[r2SCAN shifted to the HSE06 gap + SOC] Li2Bi(CO3)(PO4) in P21: long-wavelength index of refraction = 1.80, optical dielectric constant = 3.24, real part of the complex refractive index at 589 nm = 1.84, birefringence in the long-wavelength limit = 0.114, optical birefringence at 589 nm = 0.128, Vd = 24
[r2SCAN shifted to the HSE06 gap] Cu₂CdGeSe₃S in #8: long-wavelength index of refraction = 2.98, optical dielectric constant = 8.88, real part of the complex refractive index at 589 nm = 3.36, birefringence in the long-wavelength limit = 0.175, optical birefringence at 589 nm = 0.228, direct absorption edge (α = 1 μm⁻¹) = 1.05 eV
[r2SCAN+rVV10 shifted to the HSE06 gap] C12H19Cl3O2 in P21: long-wavelength index of refraction = 1.62, optical dielectric constant = 2.63, real part of the complex refractive index at 589 nm = 1.64, birefringence in the long-wavelength limit = 0.048, optical birefringence at 589 nm = 0.052, Vd = 59
[r2SCAN shifted to the HSE06 gap] KAcPtO₃ in #12: long-wavelength index of refraction = 2.14, optical dielectric constant = 4.58, real part of the complex refractive index at 589 nm = 2.22, birefringence in the long-wavelength limit = 0.188, optical birefringence at 589 nm = 0.239, direct absorption edge (α = 1 μm⁻¹) = 3.48 eV
[r2SCAN shifted to the HSE06 gap + SOC] BiCuPtSe₃ in #19: long-wavelength index of refraction = 4.56, optical dielectric constant = 20.8, real part of the complex refractive index at 589 nm = 4.19, birefringence in the long-wavelength limit = 0.422, optical birefringence at 589 nm = 0.130, direct absorption edge (α = 1 μm⁻¹) = 0.85 eV
[r2SCAN+rVV10 shifted to the HSE06 gap] RbBa₂Cl₅ in #71: long-wavelength index of refraction = 1.66, optical dielectric constant = 2.75, real part of the complex refractive index at 589 nm = 1.68, birefringence in the long-wavelength limit = 0.023, optical birefringence at 589 nm = 0.025, Vd = 45
[r2SCAN+rVV10 shifted to the HSE06 gap] Rb₂LaCeS₄ in #10: long-wavelength index of refraction = 1.98, optical dielectric constant = 3.93, real part of the complex refractive index at 589 nm = 2.03, birefringence in the long-wavelength limit = 0.087, optical birefringence at 589 nm = 0.101, Vd = 26
[r2SCAN+U shifted to the HSE06 gap] AcMo(PO₄)₂ in #147: long-wavelength index of refraction = 1.81, optical dielectric constant = 3.29, real part of the complex refractive index at 589 nm = 1.84, birefringence in the long-wavelength limit = 0.034, optical birefringence at 589 nm = 0.036, Vd = 49
[r2SCAN+U shifted to the HSE06 gap] Ba2SrFe2O6 in I4/mmm: long-wavelength index of refraction = 2.06, optical dielectric constant = 4.24, real part of the complex refractive index at 589 nm = 2.13, birefringence in the long-wavelength limit = 0.071, optical birefringence at 589 nm = 0.094, Vd = 19
[r2SCAN+rVV10 shifted to the HSE06 gap] Sr₂SeS in #166: long-wavelength index of refraction = 2.12, optical dielectric constant = 4.51, real part of the complex refractive index at 589 nm = 2.21, birefringence in the long-wavelength limit = 0.002, optical birefringence at 589 nm = 0.001, Vd = 17
[r2SCAN shifted to the HSE06 gap] PbBAsO₅ in #144: long-wavelength index of refraction = 1.90, optical dielectric constant = 3.61, real part of the complex refractive index at 589 nm = 1.93, birefringence in the long-wavelength limit = 0.037, optical birefringence at 589 nm = 0.039, Vd = 37
[r2SCAN+U shifted to the HSE06 gap] La₂ScTiO₆ in #14: long-wavelength index of refraction = 2.17, optical dielectric constant = 4.72, real part of the complex refractive index at 589 nm = 2.30, birefringence in the long-wavelength limit = 0.024, optical birefringence at 589 nm = 0.052, direct absorption edge (α = 1 μm⁻¹) = 2.37 eV
[r2SCAN+rVV10 shifted to the HSE06 gap] C₂₆H₃₆N₄O₈Zn in #2: long-wavelength index of refraction = 1.69, optical dielectric constant = 2.87, real part of the complex refractive index at 589 nm = 1.72, birefringence in the long-wavelength limit = 0.195, optical birefringence at 589 nm = 0.218, Vd = 30
[r2SCAN shifted to the HSE06 gap] Li₂PrIrH₈ in #164: long-wavelength index of refraction = 2.28, optical dielectric constant = 5.19, real part of the complex refractive index at 589 nm = 2.43, birefringence in the long-wavelength limit = 0.046, optical birefringence at 589 nm = 0.017, Vd = 8.5
[r2SCAN+rVV10 shifted to the HSE06 gap] Cs₂LiPuI₆ in #12: long-wavelength index of refraction = 1.85, optical dielectric constant = 3.41, real part of the complex refractive index at 589 nm = 1.89, birefringence in the long-wavelength limit = 0.020, optical birefringence at 589 nm = 0.023, Vd = 29
[r2SCAN+rVV10 shifted to the HSE06 gap] CsRbSr2Bi2 in P4mm: long-wavelength index of refraction = 2.58, optical dielectric constant = 6.65, real part of the complex refractive index at 589 nm = 3.30, birefringence in the long-wavelength limit = 0.014, optical birefringence at 589 nm = 0.240, direct absorption edge (α = 1 μm⁻¹) = 1.66 eV
[r2SCAN shifted to the HSE06 gap] La₂AlN₃ in #15: long-wavelength index of refraction = 2.60, optical dielectric constant = 6.77, real part of the complex refractive index at 589 nm = 2.78, birefringence in the long-wavelength limit = 0.098, optical birefringence at 589 nm = 0.139, direct absorption edge (α = 1 μm⁻¹) = 2.80 eV
[r2SCAN shifted to the HSE06 gap] K2SiO2S in P-1: long-wavelength index of refraction = 1.69, optical dielectric constant = 2.84, real part of the complex refractive index at 589 nm = 1.71, birefringence in the long-wavelength limit = 0.105, optical birefringence at 589 nm = 0.115, Vd = 37
[r2SCAN+rVV10 shifted to the HSE06 gap] RbErSeS in #160: long-wavelength index of refraction = 2.21, optical dielectric constant = 4.87, real part of the complex refractive index at 589 nm = 2.32, birefringence in the long-wavelength limit = 0.089, optical birefringence at 589 nm = 0.119, Vd = 14
[r2SCAN+rVV10 shifted to the HSE06 gap] C4H10NO5P in P-1: long-wavelength index of refraction = 1.56, optical dielectric constant = 2.42, real part of the complex refractive index at 589 nm = 1.57, birefringence in the long-wavelength limit = 0.093, optical birefringence at 589 nm = 0.098, Vd = 72
[r2SCAN+rVV10 shifted to the HSE06 gap] TlSnAsF₆ in #143: long-wavelength index of refraction = 1.75, optical dielectric constant = 3.07, real part of the complex refractive index at 589 nm = 1.79, birefringence in the long-wavelength limit = 0.070, optical birefringence at 589 nm = 0.077, Vd = 28
[r2SCAN+U shifted to the HSE06 gap] BaNiPuO₆ in #14: long-wavelength index of refraction = 2.25, optical dielectric constant = 5.08, real part of the complex refractive index at 589 nm = 2.48, birefringence in the long-wavelength limit = 0.234, optical birefringence at 589 nm = 0.352, direct absorption edge (α = 1 μm⁻¹) = 2.31 eV
[r2SCAN+rVV10 shifted to the HSE06 gap] SiPI in #29: long-wavelength index of refraction = 2.54, optical dielectric constant = 6.46, real part of the complex refractive index at 589 nm = 2.73, birefringence in the long-wavelength limit = 0.145, optical birefringence at 589 nm = 0.161, Vd = 10
[r2SCAN shifted to the HSE06 gap] Ba₂Be₂HfO₆ in #166: long-wavelength index of refraction = 1.89, optical dielectric constant = 3.56, real part of the complex refractive index at 589 nm = 1.91, birefringence in the long-wavelength limit = 0.001, optical birefringence at 589 nm = 0.001, Vd = 49
[r2SCAN+rVV10 shifted to the HSE06 gap] C₂₁H₁₄N₂OS in #2: long-wavelength index of refraction = 1.87, optical dielectric constant = 3.50, real part of the complex refractive index at 589 nm = 1.94, birefringence in the long-wavelength limit = 0.216, optical birefringence at 589 nm = 0.250, Vd = 16
[r2SCAN shifted to the HSE06 gap] Ra2LaCu2TaO8 in P4/mmm: long-wavelength index of refraction = 2.24, optical dielectric constant = 5.04, real part of the complex refractive index at 589 nm = 2.39, birefringence in the long-wavelength limit = 0.292, optical birefringence at 589 nm = 0.433, direct absorption edge (α = 1 μm⁻¹) = 3.05 eV
[r2SCAN+rVV10 shifted to the HSE06 gap] C₉H₁₂N₄O in #4: long-wavelength index of refraction = 1.74, optical dielectric constant = 3.01, real part of the complex refractive index at 589 nm = 1.77, birefringence in the long-wavelength limit = 0.098, optical birefringence at 589 nm = 0.109, Vd = 26
[r2SCAN+U shifted to the HSE06 gap] BaCr₄Sb₂O₁₂ in #87: long-wavelength index of refraction = 1.99, optical dielectric constant = 3.94, real part of the complex refractive index at 589 nm = 2.02, birefringence in the long-wavelength limit = 0.081, optical birefringence at 589 nm = 0.087, Vd = 36
[r2SCAN+U shifted to the HSE06 gap] Fr2KMnF6 in I4/mmm: long-wavelength index of refraction = 1.55, optical dielectric constant = 2.40, real part of the complex refractive index at 589 nm = 1.56, birefringence in the long-wavelength limit = 0.039, optical birefringence at 589 nm = 0.043, Vd = 72
[r2SCAN+rVV10 shifted to the HSE06 gap] Cs₃YPu₂Se₆ in #12: long-wavelength index of refraction = 2.21, optical dielectric constant = 4.86, real part of the complex refractive index at 589 nm = 2.33, birefringence in the long-wavelength limit = 0.133, optical birefringence at 589 nm = 0.201, direct absorption edge (α = 1 μm⁻¹) = 2.57 eV
[r2SCAN+rVV10 shifted to the HSE06 gap] HgCdCl₂ in #166: long-wavelength index of refraction = 2.11, optical dielectric constant = 4.46, real part of the complex refractive index at 589 nm = 2.24, birefringence in the long-wavelength limit = 0.138, optical birefringence at 589 nm = 0.203, direct absorption edge (α = 1 μm⁻¹) = 3.26 eV
[r2SCAN+rVV10 shifted to the HSE06 gap] Cs2LiLuBi2 in Ibam: long-wavelength index of refraction = 2.67, optical dielectric constant = 7.11, real part of the complex refractive index at 589 nm = 3.46, birefringence in the long-wavelength limit = 0.168, optical birefringence at 589 nm = 0.935, direct absorption edge (α = 1 μm⁻¹) = 2.10 eV